At the GGA-PBE level, CdLa2NiSb4 in No. 115 (remark: doubtful) shows a density of states within about 0.2 eV of the Fermi level of 0.371 states/eV per atom.